First-principles data

CaZn2P2 (P-3m1, #164) by HSE06 -> computed direct band gap 1.94 eV
6H-Ba4Ta2O9 (P63/m, #176) by HSE06 -> computed direct band gap 5.67 eV, volumetric mass density 6.60 g/cm^3, formation energy ΔEcp relative to the most competing phases -32 meV/atom
CaGd4O7 (P-1, #2) by HSE06 -> computed direct band gap 5.33 eV, computed band-gap energy (incl. SOC) 5.28 eV
Ba2VO4 (P21/c, #14) by r2SCAN+U+rVV10 -> computed direct band gap 1.05 eV